Computed values

* amorphous HfO2 with 6.7 OH per nm², then modified (added HF: 1.7 per nm²), recoil ejection of HfF(OH) from the surface, outward-normal kick to HfF(OH) (4× Hf-O surface bonds, Hf at −2.06 Å relative to the highest atom), 1.19 nm² cell area, 0 K, one trajectory, 10.69 eV recoil, fragment comprising the kicked atoms and ligands that remained bound to them, less any that dissociated: r2SCAN molecular dynamics (remark: may be off, as the trajectory didn't conserve energy well; a learned potential made the glass) rise of the departing fragment (at 264.75 fs) 3.50 Å, rise of the departing fragment (at 343.86 fs) 4.00 Å